At the GGA-PBEsol level, MoIr2Co [Amm2] shows a density of states within about 0.2 eV of the Fermi level of 0.733 states/eV per atom, a spin polarisation near the Fermi level of 2.56 %, a shear modulus (Hill average) of 178.0 GPa, a Young's modulus (Hill average) of 453.8 GPa, a largest spin moment on one atom of 0.545 μB and a Poisson's ratio (Hill average) of 0.275.

At the DFT-LDA level, HfZrI4Cl2 [C2] (ε_biax = +1% in the (001) plane) (remark: doubtful) shows a density of states within about 0.2 eV of the Fermi level of 0.490 states/eV per atom.

According to HSE, IrRhSn4 [P4/mmm] has a density of states within about 0.2 eV of the Fermi level of 0.286 states/eV per atom.

According to vdW-DF-cx, MgAl [C2/m] has a density of states within about 0.2 eV of the Fermi level of 0.402 states/eV per atom.

At the rSCAN level, SrNi2O6 [P-31m] (lattice parameters set to SrPt2O6 values) shows a density of states within about 0.2 eV of the Fermi level of 0.950 states/eV per atom, a spin polarisation near the Fermi level of -99.99 % and a largest spin moment on one atom of 0.286 μB.

According to DFT-LDA, L12 Fe3Pt (uniaxial strain ∥ [110]: +4.5%) (remark: doubtful: the cells may differ in a second way, such as a distortion that only some of them made, so their differences needn't come from the stated change) has a density of states within about 0.2 eV of the Fermi level of 1.121 states/eV per atom.

At the HSE level, Pb2ZnSnTe4 [P4/mmm] (at 0.5 GPa) shows a density of states within about 0.2 eV of the Fermi level of 0.075 states/eV per atom.

According to HSE, CoCuSn6 [R-3] has a density of states within about 0.2 eV of the Fermi level of 0.454 states/eV per atom.

At the r2SCAN-L level, Sc4AgNi2Zn [R-3m] shows a density of states within about 0.2 eV of the Fermi level of 0.744 states/eV per atom.

At the GGA-PBEsol level, CoPb2 [C2/m] shows a density of states within about 0.2 eV of the Fermi level of 0.785 states/eV per atom, a spin polarisation near the Fermi level of -36.16 %, a shear modulus (Hill average) of 23.18 GPa, a Young's modulus (Hill average) of 62.12 GPa, a largest spin moment on one atom of 1.056 μB and a Poisson's ratio (Hill average) of 0.340.

According to GGA-PBEsol, Ni7Cu2 [P-31m] (8 GPa) has a density of states within about 0.2 eV of the Fermi level of 1.443 states/eV per atom, a spin polarisation near the Fermi level of -72.81 % and a largest spin moment on one atom of 0.543 μB.

According to DFT-LDA, Mn2CoSn [F-43m] (10 GPa) has a density of states within about 0.2 eV of the Fermi level of 1.657 states/eV per atom, a mean Fermi velocity of 1.597 10⁵ m/s, a spin polarisation near the Fermi level of -35.97 % and a largest spin moment on one atom of 2.783 μB.

According to BLYP, Mn5InAl4 [P4/mmm] has a density of states within about 0.2 eV of the Fermi level of 0.529 states/eV per atom, a spin polarisation near the Fermi level of -35.49 % and a largest spin moment on one atom of 2.418 μB.

According to r²SCAN, Hg2ZnSb2 [P3m1] (+1% biaxial strain in the (0001) plane) has a density of states within about 0.2 eV of the Fermi level of 0.391 states/eV per atom, an energy relative to the unstrained cell of 1.241 meV/atom and a mean in-plane stress, positive in tension of 0.802 GPa.

According to optB88-vdW, Pb2Pt2SSe3 [P4mm] has a density of states within about 0.2 eV of the Fermi level of 0.431 states/eV per atom.

At the AM05 level, CrCo2B4 [Immm] shows a density of states within about 0.2 eV of the Fermi level of 0.401 states/eV per atom.

At the GFN1-xTB (tight binding) level, InB3N3P [Amm2] (2 GPa) shows a density of states within about 0.2 eV of the Fermi level of 0.330 states/eV per atom.

According to OFR2, Re3Si [Pm-3n] has a density of states within about 0.2 eV of the Fermi level of 0.926 states/eV per atom.

At the vdW-DF2 level, Sc3Mn2PtGe3 [Amm2] (non-spin-polarized) shows a density of states within about 0.2 eV of the Fermi level of 0.854 states/eV per atom and an energy relative to the ferromagnetic start of 209.7 meV per Mn atom.

At the r²SCAN level, Na2Ag2GeSn [P-6m2] shows a density of states within about 0.2 eV of the Fermi level of 0.387 states/eV per atom.

According to LAK, Mo2Co3Si4 [Imm2] (ε_biax = +3.6% in the (001) plane) has a density of states within about 0.2 eV of the Fermi level of 0.706 states/eV per atom.

At the r²SCAN level, W3Ag2Ni [P4/mmm] shows a density of states within about 0.2 eV of the Fermi level of 0.775 states/eV per atom, a shear modulus (Hill average) of 64.00 GPa, a Young's modulus (Hill average) of 175.3 GPa, an elastic constant C11 of 446.6 GPa, an elastic constant C12 of 114.7 GPa and an elastic constant C13 of 154.0 GPa.

According to r²SCAN, W3Pb [Pm-3n] (lattice parameters set to W3Ge values) has a density of states within about 0.2 eV of the Fermi level of 0.485 states/eV per atom, a shear modulus (Hill average) of 147.0 GPa, a Young's modulus (Hill average) of 393.9 GPa, an elastic constant C11 of 706.3 GPa, an elastic constant C12 of 260.5 GPa and an elastic constant C44 of 110.6 GPa.

At the optB88-vdW level, CaSrV2O6 [I-42m] (4 GPa) shows a density of states within about 0.2 eV of the Fermi level of 0.337 states/eV per atom.

At the r²SCAN level, CaScPd2As2 [P-3m1] (lattice parameters set to CaLaPd2As2 values) shows a density of states within about 0.2 eV of the Fermi level of 0.401 states/eV per atom.

According to GGA-PBEsol, Cu4LiAl [C2/m] has a density of states within about 0.2 eV of the Fermi level of 0.298 states/eV per atom, a shear modulus (Hill average) of 45.64 GPa, a Young's modulus (Hill average) of 121.2 GPa, a Poisson's ratio (Hill average) of 0.328, a longitudinal speed of sound in a polycrystal of 5.165 km/s and a transverse speed of sound in a polycrystal of 2.611 km/s.

At the GGA-PBEsol level, Rh3NiGa2 [P-3m1] shows a density of states within about 0.2 eV of the Fermi level of 0.948 states/eV per atom, a spin polarisation near the Fermi level of -20.68 % and a largest spin moment on one atom of 0.430 μB.

At the WC level, CaCu2In [R-3m] shows a density of states within about 0.2 eV of the Fermi level of 0.422 states/eV per atom and a mean Fermi velocity of 7.532 10⁵ m/s.

According to GGA-PBEsol, Ta7Ni [Im-3m] (ε_biax = +2.25% in the (110) plane) has a density of states within about 0.2 eV of the Fermi level of 1.010 states/eV per atom, an energy relative to the unstrained cell of 13.10 meV/atom and a mean in-plane stress, positive in tension of 5.366 GPa.

At the GGA-PBEsol level, Sc5Tl3 [P4/mmm] shows a density of states within about 0.2 eV of the Fermi level of 1.203 states/eV per atom.

At the HSE level, Pd3S [Cmcm] (+1.5% uniaxial strain along [100]) shows a density of states within about 0.2 eV of the Fermi level of 0.193 states/eV per atom, an energy relative to the unstrained cell of 0.929 meV/atom and a uniaxial stress, positive in tension of 1.361 GPa.

According to SCAN, Ca2LaInSi [I4mm] has a density of states within about 0.2 eV of the Fermi level of 0.956 states/eV per atom.